Calculated properties

Within DFT (r2SCAN), CaFeCuC (space group P4/nmm, no. 129) is found to have a D_calc of 4.90 g/cc.
Within r2SCAN+rVV10, struvite-type TlMgAsO4·6H2O is found to have a D_calc of 3.30 g/cc.
Within r2SCAN+rVV10, monoclinic vanadium(IV) telluride (space group C2/m, no. 12) is found to have a D_calc of 6.53 g/cc.
Within DFT (r2SCAN), LaPdCuSn2 (space group P4/nmm) is found to have a D_calc of 8.19 g/cc.
CoNiPd6 (space group P4/mmm, no. 123) was studied in DFT (r2SCAN), where its D_calc equals 11.1 g/cc.
Within DFT (r2SCAN), MnTiNbSe4 (space group P1, no. 1) is found to have a D_calc of 5.89 g/cc.
Within DFT (r2SCAN), CsCO (space group I4/mmm, no. 139) (remark: elastically unstable) is found to have a D_calc of 4.14 g/cc.
CeScSb (space group I4/mmm, no. 139) was studied in r2SCAN+rVV10, where its D_calc equals 6.09 g/cc.
CuAl (space group P4/nmm) was studied in DFT (r2SCAN) (remark: elastically unstable), where its D_calc equals 5.67 g/cc. In the lab, CuAl (η, C2/m) shows a density of 5.31 g/cm³.
Within r2SCAN+rVV10, Bi2ZrS5 (space group Cmcm) is found to have a D_calc of 4.93 g/cc.
Within DFT (r2SCAN), Sr2LaPd (space group P4/nmm, no. 129) is found to have a D_calc of 4.15 g/cc.
K2TiBr4Cl2 (space group C2/m) was studied in r2SCAN+rVV10, where its D_calc equals 3.35 g/cc.
Within DFT (r2SCAN), Sm2Co17H3 (space group R-3m, no. 166) is found to have a D_calc of 8.85 g/cc.
BaSrPdIn (space group R3m) was studied in r2SCAN+rVV10 (remark: elastically unstable), where its D_calc equals 4.78 g/cc.
Within DFT (r2SCAN), Ca2Sc4Sb3O2 (space group I4/mmm, no. 139) is found to have a D_calc of 4.65 g/cc.
Within DFT (r2SCAN), ZrRuGa2 (space group P21/m) is found to have a D_calc of 8.36 g/cc.
Within r2SCAN+rVV10, CuGe4Te5 (space group I4/mmm) is found to have a D_calc of 6.67 g/cc.
Within DFT (r2SCAN), Ac2Pu2O7 (space group Fd-3m, no. 227) is found to have a D_calc of 9.58 g/cc.
ErCo6Ge6 (space group P6/mmm, no. 191) was studied in DFT (r2SCAN), where its D_calc equals 9.24 g/cc.
SrPd2Bi2 (space group C2/m) was studied in r2SCAN+rVV10, where its D_calc equals 9.31 g/cc.
Within r2SCAN+U, beta-cobalt(II) pyroarsenate is found to have a D_calc of 4.80 g/cc.
Within r2SCAN+U, CaScCr2O8 (space group I-4m2) is found to have a D_calc of 3.54 g/cc.
Ba2Ag5Ge3 (space group P-4m2) was studied in DFT (r2SCAN), where its D_calc equals 7.14 g/cc.
BaTi3Nb4O17 (space group Cmcm, no. 63) was studied in DFT (r2SCAN), where its D_calc equals 4.86 g/cc.
barium yttrium niobate (Ba2YNbO6) (space group I4/m, no. 87) was studied in DFT (r2SCAN), where its D_calc equals 6.08 g/cc. Measurements on Ba2YNbO6 (Fm-3m) find a density of 6.11 g/cm³.
BaSrCu2Se2F2 (space group P4mm) was studied in DFT (r2SCAN), where its D_calc equals 5.90 g/cc.
ScCo6Sn6 (space group P6/mmm, no. 191) was studied in DFT (r2SCAN), where its D_calc equals 8.70 g/cc.
La12Ga3N4 (space group Im-3m, no. 229) was studied in r2SCAN+rVV10, where its D_calc equals 6.21 g/cc.
Within DFT (r2SCAN), La3Pt8Bi (space group R3m, no. 160) is found to have a D_calc of 15.1 g/cc.
Sr2P (space group Cmce, no. 64) was studied in r2SCAN+rVV10 (remark: elastically unstable), where its D_calc equals 2.69 g/cc.
YMoN3 (space group P21/m, no. 11) was studied in DFT (r2SCAN), where its D_calc equals 4.85 g/cc.
BiInS2 (space group P2, no. 3) was studied in r2SCAN+rVV10, where its D_calc equals 6.44 g/cc.